Computed values

Formula, Space group, Functional, Result, measured
calcite-type FeBO3, -, r²SCAN+U, density 4.23 g/cm³; energy above competing phases -28 meV/atom, "density 4.28 g/cm³ (trigonal, 298 K, X-ray density)"
SrMgGa3, I-4m2, r2SCAN, density 4.84 g/cm³; energy above competing phases -18 meV/atom; cohesive energy 2.87 eV/atom; states at Fermi level 0.26 per eV per atom, -
BaAlH5, P2_1, r2SCAN, density 3.39 g/cm³; cohesive energy 2.91 eV/atom, -
Rb2Th2P3F, R-3m, r2SCAN, density 5.51 g/cm³; energy above competing phases -5 meV/atom; cohesive energy 4.78 eV/atom, -
LiIrPtAl, P4/nmm, r2SCAN, density 13.52 g/cm³; energy above competing phases 35 meV/atom; cohesive energy 5.33 eV/atom; states at Fermi level 0.31 per eV per atom, -
NbPO5, P1, r2SCAN, density 3.39 g/cm³; energy above competing phases 39 meV/atom; cohesive energy 6.09 eV/atom, -
LaSiH, Cmcm, r2SCAN, density 5.13 g/cm³; energy above competing phases -79 meV/atom; cohesive energy 4.46 eV/atom; states at Fermi level 0.16 per eV per atom, -
L21 Ru2NbAl, -, r2SCAN, density 9.18 g/cm³; energy above competing phases -194 meV/atom; cohesive energy 6.40 eV/atom; states at Fermi level 0.04 per eV per atom, -